Simulation summary

Within r2SCAN+rVV10, 6 Re atoms clustered on an α-cristobalite SiO2(101) surface having 4.9 single surface hydroxyls (one OH per Si) per nm² (lowest form found, unreacted with the surface) (remark: this method missed its lab check; may include a change of the surface itself; rests on an intact structure that is metastable against reacting with the surface) is found to have an energy gain per atom on clustering of isolated adatoms (positive if clustering is favorable) of 4.11 eV, an E_detach (one atom to an isolated adatom) of 7.42 eV, an energy per atom relative to the bulk metal of 3.42 eV, an E_b/n relative to isolated gas-phase atoms (positive = bound) of 4.54 eV, a reaction energy for dissociation into adsorbed fragments of 4 and 2 atoms of 8.48 eV and a reaction energy for dissociation into adsorbed fragments of 3 and 3 atoms of 9.79 eV.
An O atom (bonded to 2 In and 2 Ga; 3.89 Å from the defect) at interstitial H (charge -1; as H on metal; nearest metals In at 1.9 Å, In at 2.0 Å, Ga at 3.2 Å, Ga at 3.2 Å and In at 3.5 Å) in amorphous InGaO_x (In/Ga = 1/2) was studied in DFT (r2SCAN) (remark: such values missed their lab check; a learned potential made the glass; usually not the lowest form at this charge; includes a lasting rearrangement of the glass), where its oxygen-17 quadrupolar coupling C_Q equals -2.88 MHz and its quadrupolar asymmetry equals 0.61.
An O monovacancy neighboring Si on the Hf site in hafnium silicate (HfSiO4) [I41/amd, No. 141] (charge -1, spin 1/2, about C1 symmetry, nucleus: O with 1 Si at 1.60 Å and 1 Hf at 2.06 Å, 2.42 Å from the atom with the most spin) was studied in hybrid DFT (HSE06), where its isotropic ¹⁷O hyperfine constant A_iso equals -31.4 MHz, its uniaxial hyperfine constant b of the oxygen-17 nucleus (A∥ = a + 2b) equals -4.93 MHz, its e²qQ/h for ¹⁷O equals -3.34 MHz, its η_EFG equals 0.54, its spin-up minus spin-down electron count in the atom's Voronoi cell equals 0.039 electrons and its local s-channel spin population (PAW-sphere projection) equals 0.004 electrons.
The reaction O-AlMe(OiPr)* + H2O → O-Al(OH)(OiPr)* + CH4 (co-reactant's ligand exchange; following O-H* + AlMe2(OiPr) → O-AlMe(OiPr)* + CH4; the grafted Al is bonded to one O and one OH of the surface) on hydroxylated monoclinic HfO2(-111), with 2.3 terminal OH and 2.3 bridging OH per nm² (1.31 nm² cell) was studied in rev-vdW-DF2//r2SCAN+rVV10 (remark: not checked against measurements), where its ΔE_ads before reaction (negative if bound) equals -1.24 eV, its E_rxn (separated products vs. separated reactants) equals -1.34 eV, its ΔE_rxn from the separated reactants to the adsorbed products, prior to desorption equals -1.57 eV and its product desorption energy equals 0.23 eV.
Within rev-vdW-DF2, the band of the bend of CH bonded to two C and Ru (mixed with the C-C stretch of CH2 bonded to two C; the 7th highest in wavenumber of 7 such; 3 modes per cell) at the reacting site after the step Ru(chd)(CO)3 → Ru(chd)(CO)2* + CO (chd = 1,3-cyclohexadiene) on hydroxylated α-Al2O3(0001), with 15.3 bridging OH per nm² (1.4 nm² cell) (remark: not checked against measurements; the product may have lower forms) is found to have an IR intensity per cell with the field normal to the surface of 7.5 km/mol.
Within RPBE on r2SCAN geometries, Pt on N's site in TaN [P-6m2] (rich limits set by the pure elements or spontaneous vacancies, ignoring other compounds) (remark: not checked against measurements) is found to have a dissolution energy of Pt from bulk Pt (Ta-rich) of 7.17 eV and a dissolution energy of Pt from bulk Pt (N-rich) of 9.06 eV.
An In atom (neighbours O at 2.12, 2.12, 2.21, 2.22, 2.30 and 2.33 Å; nearest metal Zn at 2.97 Å; 4.78 Å from the defect) at an O vacancy with one H 2.1 Å away (charge 0; as H on metal; the missing O was bonded to 4 Zn; the metals nearest to the vacant site are Zn at 1.9 Å, Zn at 2.0 Å, Zn at 2.1 Å, Zn at 2.4 Å and Zn at 2.7 Å) in amorphous In-Zn oxide (In:Zn = 1:5) was studied in LAK on r2SCAN geometries (remark: not checked against measurements; a learned potential made the glass; it may ionize in a larger cell; the isotropic part lacks core polarization; this form is never the stable one in HSE06), where its isotropic ¹¹⁵In HFCC equals 107 MHz, its principal value of A(¹¹⁵In) with the smallest magnitude equals 106 MHz, its second-strongest principal hyperfine coupling to the indium-115 nucleus equals 107 MHz and its largest-magnitude principal value of the ¹¹⁵In hyperfine tensor equals 107 MHz.
*HCOOH → *HCOO + *H on CO*-precovered Ru(0001), 5.9 CO* nm⁻² (1.02 nm² cell) was studied in rev-vdW-DF2 (remark: this method missed its lab check on clean surfaces' barriers), where its activation energy from the adsorbed reactant equals 0.45 eV, its transition-state energy relative to the separately adsorbed products equals 1.36 eV and its difference in gas-referenced transition-state energy between the covered and clean surfaces (covered − clean) equals -0.07 eV.
Within r2SCAN+rVV10//rev-vdW-DF2, HCO* → CH* + O* on Mo(110) precovered with 10.7 O/nm² (1.12 nm² cell) (remark: the same calculation in rev-vdW-DF2 missed its lab check on clean surfaces' barriers; the layer has a lower arrangement that the search missed) is found to have an activation energy from the adsorbed reactant of 0.63 eV, a transition-state energy relative to the separately adsorbed products of 2.07 eV and a difference in gas-referenced transition-state energy between the covered and clean surfaces (covered − clean) of 0.77 eV.
Within HSE06 on r2SCAN geometries, interstitial Cu at the In core of the perfect 60° dislocation in InP [F-43m] (Burgers vector 1/2⟨110⟩, line along ⟨110⟩, glide plane (111), core structure: glide set, with a 5/7 ring and a single period, one defect per 16.7 Å of line) (remark: the same calculation in r2SCAN missed its lab check in Si; includes the potential of a charged line, which depends on the cell) is found to have a dislocation binding energy of the defect with charge +1, positive if attractive of 0.08 eV.
Within DLPNO-CCSD(T)/CBS//B3LYP-D4 plus ωB97M-V/SMD solvation, the aqueous reaction HOCl + GeH3(GeH3) → HCl + GeH2(OH)(GeH3) (undissociated molecules at 1 mol/L in pure water, no explicit solvent) (remark: checked against only a few measurements) is found to have a Gibbs free energy of reaction at 25 °C of -272.4 kJ mol⁻¹.
Within LAK on r2SCAN geometries, an In atom (bonded to 6 O at 2.10 to 2.56 Å) in amorphous mixed oxide of indium, gallium and zinc in the atomic proportions 2:1:2 (defect-free, quenched sample 6) (remark: such values missed their lab check, which had only other elements; a learned potential made the glass) is found to have a C_Q (e²qQ/h) of ¹¹⁵In of 223 MHz.
Within rev-vdW-DF2, C2H4 adsorbed on the Ir(100) surface is found to have a ΔZPE of adsorption of 0.05 eV, a net QTAIM charge on the adsorbate of -0.08 e, a work function shift on adsorption at 1 adsorbate per 1.19 nm² of -0.40 eV and a harmonic ν_max of the adsorbate of 3031 cm^-1.
SiH2I adsorbed on Si-terminated PtSi(011) (axes b < a < c) precovered with 4.4 PF3 per nm² (1.58 nm² cell) was studied in RPBE//rev-vdW-DF2 (remark: the same calculation in rev-vdW-DF2 missed its lab check on clean surfaces; the surface itself rearranges; the layer rearranges into a higher form than its reference, and a lower one may exist; an adsorbed state may be short-lived; the layer has a lower arrangement that the search missed; the search may have missed a lower arrangement of the layer), where its formation energy taking SiH4(g), HI(g) and H2(g) as reference states equals -0.03 eV and its change in adsorbate binding energy from the clean surface (positive = weakened, negative = strengthened) equals 1.19 eV.
Within rev-vdW-DF2, the dissociation of adsorbed Ni(CH2CHCH2)2 into adsorbed Ni(CH2CHCH2) and CH2CHCH2 on the Ni/Si-terminated NiSi(111) surface bearing 5.2 CH3 per nm² (1.16 nm² cell) (remark: this method missed its lab check on clean surfaces' barriers; the saddle has no imaginary mode on a rigid slab; the surface itself rearranges; the layer rearranges into a higher form than its reference, and a lower one may exist; getting through the layer probably has a higher barrier; the saddle is mainly another motion than the bond's breaking; it binds differently on the clean surface) is found to have a difference in gas-referenced transition-state energy between the covered and clean surfaces (covered − clean) of 2.54 eV.
ZrO2 (Pca2₁) doped with Sn at 6.25% of the cation sublattice ((001) film at 0% biaxial strain, one quasi-random Zr30Sn2O64 cell, uniform polarization reversal with oxygen crossing the cation planes, through Pbcm) was studied in DFT (r2SCAN) (remark: the same calculation in r2SCAN+rVV10 missed its lab check; real films switch at far lower fields), where its intrinsic coercive field from max. dE/dP along the path, forward switching equals 14.4 MV/cm and its homogeneous-switching coercive field from the path's steepest slope, backward equals 14.4 MV/cm.
An In atom (neighbours O at 2.09, 2.12, 2.18, 2.19 and 2.31 Å; H at 2.06 Å; nearest metal Zn at 3.12 Å; 2.06 Å from the defect) at an O vacancy holding one H (charge 0; as H on metal; the missing O was bonded to 1 In and 2 Zn; nearest metals Zn at 1.9 Å, In at 2.2 Å, Zn at 2.2 Å, In at 2.8 Å and Zn at 3.1 Å) in amorphous mixed oxide of indium, gallium and zinc in the atomic proportions 2:1:3 was studied in HSE06 on r2SCAN geometries (remark: not checked against measurements; a learned potential made the glass; it may ionize in a larger cell; this method's Ga and In couplings were 30 to 70% too small in two measured radicals; the isotropic part lacks core polarization; this form is never the stable one in HSE06), where its isotropic ¹¹⁵In HFCC equals 81.4 MHz, its principal value of A(¹¹⁵In) with the smallest magnitude equals 74.2 MHz, its second-strongest principal hyperfine coupling to the indium-115 nucleus equals 74.8 MHz and its largest-magnitude principal value of the ¹¹⁵In hyperfine tensor equals 95.1 MHz.
Within hybrid DFT (HSE06), a substitutional Y impurity at the Al site neighboring a substitutional Ti impurity at the Al site in wurtzite aluminum nitride [P63mc, No. 186] (charge -1, spin 1, about Cs symmetry, nucleus: Ti with 5 N at 2.04 to 2.69 Å, part of the defect and with the most spin) (remark: not checked against measurements) is found to have a C_Q(⁴⁷Ti) of 9.16 MHz and a η_EFG of 0.04.
Within rev-vdW-DF2, the transition state for diffusion of F into the Al-terminated γ-TiAl(110) surface (indices of the four-atom cell, the most weakly bound atom of an adsorbed layer of 10.2 F atoms/nm² (7 per cell), with the others left on the surface, between its most stable site up to 2.15 Å deep and that 2.15 to 5 Å deep) (remark: a whole plane shifted sideways, so it may depend on the slab's size) is found to have a Δr_max of the host atoms (due to all F in the cell) of 1.73 angstrom and a F-induced host strain energy (supercell total for all F atoms) of 4.21 eV.
Ag_i in amorphous HfSiO4 (charge 0, mean over cells' lowest sites) was studied in HSE06 on r2SCAN geometries (remark: not checked against measurements; a learned potential made the glass; an electronic state is unsure), where its solution energy relative to an isolated Ag atom equals -0.19 eV.
The bound Cl–vacancy pair, with the vacancy on the Nb site, in diniobium nitride (Nb2N) [P-31m, No. 162] (Cl next to 5 Nb and 4 N, including the vacancy's formation, Cl taken from HCl with release of H2, removed Nb referred to the pure element) was studied in DFT (r2SCAN) (remark: not checked against measurements), where its solution energy without ZPE correction equals 3.77 eV and its ZPE-corrected solution energy equals 3.77 eV.
the reaction Cu(hfac)2* + H* → Cu(hfac)* + Hhfac* on Cu(111) (Hhfac: hexafluoroacetylacetone (enol), hfac: hexafluoroacetylacetonate) was studied in harmonic transition-state theory on optB88-vdW//rev-vdW-DF2 (remark: the same calculation in rev-vdW-DF2 missed its lab check on barriers; a lower path, on which other bonds change too, may exist; only an estimate, as no saddle converged), where its log10 of the site-normalized backward rate constant in s⁻¹ at unit coverages, 300 °C equals 6.9.
Within hybrid DFT (HSE06), an interstitial F atom neighboring a substitutional B impurity at the Ge site in zinc-blende Si0.5Ge0.5 (an ordered alloy, charge -1, spin 1/2, about Cs symmetry, nucleus: B with 4 Si at 2.02 to 2.09 Å, part of the defect, 4.92 Å from the atom with the most spin) (remark: this charge is never the stable one; probably depends on the cell's size; in a test radical the isotropic part was over 25% off the all-electron value) is found to have a smallest-magnitude principal value of the ¹¹B hyperfine tensor of 0.25 MHz, a middle ¹¹B hyperfine tensor eigenvalue (ordered by magnitude) of -0.29 MHz, a boron-11 HFC principal value (largest in magnitude) of -0.29 MHz and a core polarisation term of the ¹¹B isotropic HFCC of -0.06 MHz.
Within optB88-vdW//rev-vdW-DF2, *HCOOH → *COOH + *H on CO*-precovered Rh(211), 9.4 CO* nm⁻² (1.07 nm² cell) (remark: the same calculation in rev-vdW-DF2 missed its lab check on clean surfaces' barriers; the layer rearranges into a higher form than its reference, and a lower one may exist; the barrier may be too high, as the path starts above the reactants' lowest state) is found to have a transition-state energy relative to the separately adsorbed products of 0.75 eV.
Within ωB97M-V/SMD//B3LYP-D4, the aqueous cleavage of the Si-O bond of SiH-O at a corner of the cage Si4O6, whose other corners bear H (a cluster model of hydrogen silsesquioxane) by F⁻ (3 further explicit waters, etchant at 1 mol/L, associative path) (remark: this method missed its lab check; rough, as its top isn't a saddle) is found to have a gas-phase electronic contribution to the activation free energy at 25 °C of -34.8 kJ mol⁻¹, a continuum solvation contribution to ΔG‡ at 25 °C of 10.5 kJ mol⁻¹, a zero-point energy contribution to the Gibbs free energy of activation at 25 °C of 7.3 kJ mol⁻¹ and a thermal enthalpy term ΔH‡_therm of the Gibbs energy of activation at 25 °C of -0.3 kJ mol⁻¹.
Al(N(CH3)2)3 adsorbed on Al-terminated RuAl(100) precovered with 1.9 (EtCp) per nm² (1.61 nm² cell) was studied in rev-vdW-DF2 (remark: the layer rearranges into a higher form than its reference, and a lower one may exist; the layer has a lower arrangement that the search missed; the search may have missed a lower arrangement of the layer), where its d_min(Al–Ru), adsorbate Al to surface Ru equals 2.68 angstrom, its shortest bond from adsorbate Al to surface Al equals 2.71 angstrom, its d_min(N–Al), adsorbate N to surface Al equals 2.00 angstrom, its longest Al-N bond length in the adsorbate equals 2.00 angstrom and its longest C-N bond length in the adsorbate equals 1.47 angstrom.
Within DFT (PBEsol), migration of the O_N–V_N pair in c-boron nitride (path: the lowest for long-range travel, charge +2) (remark: the pair may not be bound; a rival form or path lies close; not checked against measurements) is found to have a migration volume (positive if pressure raises the barrier) of 4.3 Å3, a minimum ∂E_m/∂ε_biax over orientations, (001) plane, tensile strain positive of -348 meV/%, a dE_m/dε for in-plane biaxial strain, (001) plane (ε > 0 in tension, max. over orientations) of 131 meV/%, a (∂E_m/∂ε)_min over orientations, uniaxial stress along [110], tension positive of -215 meV/% and a largest (most positive) strain coefficient of the migration energy among orientations, under uniaxial tension along [110] of 165 meV/%.
A substitutional Hg impurity at the Sn site in tetragonal rutile tin dioxide (charge 0, spin 1, about D2h symmetry, nucleus: Sn with 6 O at 2.05 to 2.07 Å, 3.75 Å from the atom with the most spin, mean of 4 alike) was studied in r2SCAN on HSE06 geometries (remark: the isotropic part lacks core polarization), where its isotropic component of the tin-119 hyperfine tensor equals 47.8 MHz and its anisotropic ¹¹⁹Sn hyperfine coupling constant b (A∥ = a + 2b) equals -1.43 MHz.
a cluster of 6 Sn atoms on Si(111) with each top Si atom bonded to one CH3 (lowest form found, unreacted with the surface) was studied in rev-vdW-DF2 (remark: the same calculation in r2SCAN+rVV10 missed its lab check; may include a change of the surface itself), where its E_detach (one atom to an isolated adatom) equals 3.19 eV.
Within r2SCAN+rVV10, HI adsorbed on bare monoclinic ZrO2(-111) (coverage 0.75 per nm², intact) (remark: at best metastable, as a reacted form is lower in r2SCAN+rVV10) is found to have an energy cost of deforming the surface to its adsorbed geometry of 0.06 eV, an energy cost of distorting the adsorbate from its free geometry to its adsorbed geometry of 0.00 eV, an interaction energy between the distorted adsorbate and distorted surface of -0.59 eV, an E_ads,nl (nonlocal dispersion part of the adsorption energy) of -0.21 eV, a ΔZPE of adsorption of 0.04 eV and a highest-frequency harmonic mode of the adsorbate of 2260 cm^-1.
Within DFT (r2SCAN), interstitial Na diffusion in titanium silicon carbide (Ti3SiC2) [P63/mmc, No. 194] is found to have a q_Bader(Na) at the transition state of 0.68 e, a magnetic moment of Na at the transition state of 0 μB, a transition-state relaxation volume of 16.4 Å3, a shortest Na–Si separation in the transition-state geometry of 2.46 angstrom and a shortest Na–Ti separation in the transition-state geometry of 2.54 angstrom.
Within binary-encounter-Bethe (BEB) theory on Hartree-Fock orbitals with an ωB97M-V threshold, gaseous PH(NMe2) (name: (dimethylamido)hydridophosphorus) (remark: this method missed its lab check) is found to have a maximum of the total ionization cross section σ_ion(E) for electron collisions of 11.7 Å².